DFT results

(0001) rhombohedral Sc4PdAgZn2 surface (#166), top layer a half layer of Ag, then Sc by r2SCAN => work function φ 3.2 eV
FePt2Zn (P4/mmm), (100) surface, ending in 2 Pt over FeZn by r2SCAN => work function φ 4.8 eV
(100) cubic Zr6AuBi surface (#200), top layer a half layer of Zr, then Zr2Bi by r2SCAN => work function φ 3.3 eV
(10-10) hexagonal Co2Ta9S6 surface (#189), top layer TaS2, then Ta by r2SCAN => work function φ 4.7 eV
(001) alpha-CuInSe2 surface, top layer a half layer of CuIn, then 2 Se by r2SCAN => work function φ 4.4 eV; vs observed: CuInSe2 (chalcopyrite, I-42d): work function = 5.2 eV
(110) orthorhombic Ru3Al2B2 surface (#65), top layer Al, then B by r2SCAN => work function φ 4.5 eV
Cu3Cr8SnS16 (R3m), (10-11) surface, ending in Cr over 2 S (out of 3 S) and Cr by r2SCAN => work function φ 4.3 eV
(10-11) hexagonal Nb4SnC2P surface (#187), top layer P, then Nb and C by r2SCAN => work function φ 4.3 eV
HoB12 (Fm-3m), (100) surface, ending in HoB4 over 4 B by r2SCAN => work function φ 3.6 eV; vs observed: HoB12 (phase not stated): work function = 4.43 eV (compact sample, effective value at 1900 K, thermionic emission)
(101) tetragonal Ag6CrSiO8 surface (#141), top layer O, then 2 O by r2SCAN => work function φ 6.2 eV
(100) triclinic SrMo6Se4S4 surface (#1), top layer Se, then Mo by r2SCAN => work function φ 5.3 eV
Ba3Sn5 (Cmcm), (001) surface, ending in half a plane of Sn over 2 Ba by r2SCAN => work function φ 2.7 eV